DFT results

According to RPBE, O GB diffusion in fcc Ir (along the Σ3(111)[1-10] STGB) (remark: the same calculation in r2SCAN missed its lab check) has a ΔE_sub of O relative to the most stable O state there of 0.00 eV and a ΔE(O_i) relative to the most stable O state there of 0.45 eV.